Simulation summary

Nb2S3Se [P3m1, #156]
functional: DFT (LDA)
density of states within about 0.2 eV of the Fermi energy: 0.896 states/eV per atom

MoW3 [P2/m]
functional: DFT (PBEsol)
density of states within about 0.2 eV of the Fermi energy: 0.489 states/eV per atom
average electron speed at the Fermi level: 7.222 10⁵ m/s